compound; space group; case; theory; remark; result
pair of neutral Sr and Rh atoms in vacuum; -; lowest electronic state found, relative to the separate atoms; scalar-relativistic r²SCAN; not checked against measurements; "pair interaction energy at an interatomic distance of 1.3 Å 41.85 eV; pair interaction energy at an interatomic distance of 1.4 Å 24.60 eV; pair interaction energy at an interatomic distance of 1.5 Å 13.69 eV; pair interaction energy at an interatomic distance of 1.6 Å 6.858 eV; pair interaction energy at an interatomic distance of 1.8 Å 0.220 eV; pair interaction energy at an interatomic distance of 2 Å -1.835 eV"
interstitial Cl in amorphous In-Ga-Zn oxide (In:Ga:Zn = 1:2:1); -; at a site where it rests at charge -1 as a chloride ion, with Cl bonded to Zn at 2.28 Å, In at 2.94 Å, Fermi level at the conduction band minimum, against ½Cl2; HSE06; "a learned potential made the glass; not checked against measurements; one site in one model; includes a lasting rearrangement of the glass"; formation energy at charge -1 -0.91 eV
Zn atom adsorbed on the Mo(110) surface; -; -; optB88-vdW//rev-vdW-DF2; the same calculation in rev-vdW-DF2 missed its lab check; "ΔE_ads (negative for stable adsorption) -1.45 eV; ΔE_form vs. Zn(s) -0.40 eV"
the gas-phase dissociation ZrCl3(NEt2)⁻ → ZrCl3⁻ + NEt2; -; -; ωB97M-V//ωB97X-D3(BJ); "not checked against measurements; a ground state's spin is unsure"; energy change on dissociation at 0 K 3.53 eV
Ge vacancy near the SiO2/Si0.75Ge0.25(001) interface (Si0.75Ge0.25 strained to Si); -; 7.7 Å into the Si0.75Ge0.25 from interface 1, at a site bonded to 1 Ge + 3 Si; r2SCAN; "one site in one model; shallow levels aren't counted"; "thermodynamically stable charge state for EF at the Si0.75Ge0.25 valence band maximum 0.00 e; stable charge state for the Fermi level at the Si0.75Ge0.25 conduction band minimum -2 e"
boron solute at the Σ11[1-10](113) symmetrical tilt grain boundary in face-centered cubic copper; -; one solute atom per 0.85 nm²; r2SCAN; only its sign was checked against measurements; "Rice-Wang change in work of separation per solute atom, solute left in its as-cleaved position (negative if embrittling) 0.35 eV; solute-induced change in work of separation, without solute migration to a more stable surface site 0.07 J m-2"
gas-phase dissociative ionization e⁻ + S(OH)(OiPr) → S(OH)⁺ + OiPr + 2 e⁻; -; -; CCSD(T)//ωB97X-D3(BJ); not checked against measurements; 0 K thermochemical threshold energy 12.31 eV
gas-phase ion-pair dissociation e⁻ + SiH2BrI → SiH2Br⁺ + I⁻ + e⁻; -; -; PBE0-D3(BJ)//ωB97X-D3(BJ); not checked against measurements; 0 K thermochemical threshold energy 8.01 eV
monoclinic HfO2; P2_1/c, monoclinic; Mo(i), net spin 1 μB at charge +3 and 2 μB at charge +2, in a metastable form at charge +2; HSE06; "a lower electronic state was found; the host also self-traps holes; such energies were too low in their lab check"; "vertical photoluminescence energy for hole capture at charge +2 1.68 eV; vertical optical transition energy for hole ionization at q = +3 4.56 eV"
bare Si(100), with buckled dimers (p(2×2)); -; "C atom (bonded to 3 H and C; one of 2 alike) of intact adsorbed HNEt2, coverage 0.85 per nm²"; PBEsol ΔSCF on r²SCAN+rVV10 geometries; not checked against measurements; core-level C 1s binding-energy shift (relative to C bonded to 3 H and C in gaseous HNEt2) 0.00 eV
complexation equilibrium [Sn(H2O)5]²⁺ + C2O4²⁻ ⇌ [Sn(C2O4)(H2O)2] + 3 H2O in water; -; ligand, in any protonation state: oxalate; DLPNO-CCSD(T)/CBS//B3LYP-D4 plus ωB97M-V/SMD solvation with no outer waters; "the same calculation in ωB97M-V/SMD missed its lab check; the method's mean absolute error on like measurements is 9.5 log units"; binding constant expressed as log10 K at 25 °C 24.8
beta-Si3N4; -; C(N), charge +1, on the N site with 3 Si at 1.73 Å; r2SCAN; -; "atoms-in-molecules (AIM) charge of one nitrogen atom 3.4 Å from the defect's center -2.31 e; mean Bader charge on 3 N atoms at 4.4 Å from the defect centre -2.31 e"
zinc-blende GaP; F-43m; Al on Ga's site, neutral, 1e20 defects/cm³; PBEsol (partly with r²SCAN force constants) + T-matrix and Boltzmann transport; the same calculation in r2SCAN missed its lab check; "lattice contribution to thermal conductivity at 300 K including boundary scattering with Lb = 20 nm 7.21 W/mK; lattice contribution to thermal conductivity at 300 K including boundary scattering with Lb = 100 nm 17.6 W/mK; lattice contribution to thermal conductivity at 300 K including boundary scattering with Lb = 1000 nm 41.9 W/mK"
(111) surface of iridium with 25% of its fcc hollows occupied by oxygen in a 2×2 superstructure; -; "surface Ir atom (bonded to 9 Ir, and to Cl of the adsorbate; 1.2 Å below the adsorbate-free surface's top heavy atom; one of 2 alike) beside intact adsorbed WCl5, coverage 0.98 per nm²"; RPBE ΔSCF on r²SCAN+rVV10 geometries; "its lab check passed, but had no case like this; a bond of the surface opens"; "Ir 4f7/2 core-electron binding energy (CEBE) from EF on a scale anchored to one measured line 60.46 eV; XPS chemical shift of Ir 4f7/2 from the substrate component -0.34 eV"
amorphous In-Ga-Zn oxide (In:Ga:Zn = 2:1:2); -; "O atom (bonded to 2 In, 1 Ga and 1 Zn; 3.22 Å from the defect) at an O vacancy holding one H (charge -1; as H on metal; the missing O was bonded to 3 In and 1 Ga; nearest metals Ga at 1.6 Å, In at 2.2 Å, In at 2.4 Å, In at 2.5 Å and Ga at 3.4 Å)"; r2SCAN; "not checked against measurements; a learned potential made the glass; the structure isn't a minimum in HSE06; it may ionize in a larger cell; metals trap two of the electrons, and in HSE06 such forms are almost never as stable as charge +1; without the cell's charged background, about 0.2 eV higher per unit of positive charge; with the core hole its sign may differ"; "O 1s BE shift (initial state only) vs. mean O BE of the defect-free film -0.25 eV; O 1s binding energy shift in the initial-state approximation, relative to the same atom without the defect -0.20 eV"
antipolar orthorhombic (Pbca) ZrO2 with Ge on 12.5% of the cation sites, with the dopants clustered on neighbouring sites; -; stress-free, Zr28Ge4O64 cell; HSE06 on r²SCAN+rVV10 geometries; not checked against measurements; relative energy with respect to the ferroelectric Pca2_1 phase 73.4 meV per formula unit